Simulation summary

Task: estimate the PBEsol result for a neutral Fe-on-V antisite in VFe6Ir (P4/mmm) (32-atom cell) (remark: doubtful).
Answer: density of states within about 0.4 eV of the Fermi level 0.851 states/eV per atom, spin polarisation near the Fermi level -6.33 %, net spin moment of the cell 56.3 μB and largest spin moment on one atom 2.582 μB

Task: estimate the r²SCAN result for C4 Ta1 Ti7 (No. 160).
Answer: density of states within about 0.4 eV of the Fermi level 0.539 states/eV per atom

Task: estimate the HSE06 result for neutral O(i) in O8 Ti3 V1 (No. 71) (36-atom supercell, referenced to the pure elements) (remark: doubtful: it includes the strain energy of another functional's geometry).
Answer: formation energy 3.09 eV

Q: What does PBEsol give for the (100) face of Fe2 Ni2 Pd1 (No. 127) (6.7 Å thin film)?
A: The mean distance to the nearest neighbour is 2.410 Å, the distance between the film's outermost nuclei is 5.412 Å and the shortest distance between two atoms is 2.346 Å.

Q: What does r²SCAN+rVV10 give for the (100) surface of ScZr2Ni2 (P4/mbm) (10.9 Å film)?
A: The density of states within about 0.2 eV of the Fermi level is 0.860 states/eV per atom.

Q: What does r²SCAN give for the (11-20) surface of Sc3O (P6322) (8.4 Å film)?
A: The density of states within about 0.2 eV of the Fermi level is 1.079 states/eV per atom.

Task: estimate the LDA result for Mg5Ag6Al (C2/m).
Answer: density of states within about 0.4 eV of the Fermi level 0.271 states/eV per atom

Q: What does LDA give for As substituting for Se (site 2 of 2) in RbKLi2Se2 (P4mm) (1 in 8)?
A: The net spin moment of the cell is 0.999 μB and the largest spin moment on one atom is 0.285 μB.

Q: What does HSE06 give for Zr(Ti) in δ′-Ti2N (substitution level 1/20)?
A: The substitution energy is 0.46 eV.

Task: estimate the LDA result for neutral Al(Ni) (site 2 of 3) in Al1 Ge3 Ni4 Sr2 (No. 115) (30-atom host supercell).
Answer: density of states within about 0.4 eV of the Fermi level 0.631 states/eV per atom

Task: estimate the PBEsol result for a neutral W vacancy in Nb2WMo3 (Cmmm) (36-atom cell).
Answer: density of states within about 0.4 eV of the Fermi level 0.662 states/eV per atom

Q: What does SOGGA11 give for Ca6SeTe5 (C2/m)?
A: The formation energy is -1.77 eV per atom.

Q: What does PET-OMAD-S (machine-learned potential) give for the (001) face of As1 La2 Se1 (No. 141) (9.1 Å thin film)?
A: The surface energy is 0.54 J/m².

Q: What does HSEsol give for the (001) face of wolframite InTaO4 (10.3 Å thin film)?
A: The calculated band gap is 4.31 eV.

Q: What does optPBE-vdW give for the (11-20) face of Co3 Pd1 Pt1 (No. 160) (9.2 Å thin film)?
A: The magnetic moment is 1.20 μB per atom.

Q: What does MACE-MPA-0 (machine-learned potential) give for the (11-20) face of Ga1 Mg4 Pt2 Si1 (No. 187) (8.6 Å thin film)?
A: The surface energy is 0.95 J/m².